Calculated properties

| crystal | symmetry | system | theory | remark | distance from the O defect atom to the nearest Pd site of the perfect lattice [Å] |
|---|---|---|---|---|---|
| Pd2Al3 | P-3m1 | O at a vacancy of Pd near Pd on Al's site, replacing one 1a Al atom | DFT-r2SCAN | probably only metastable against splitting into two defects | 1.39 |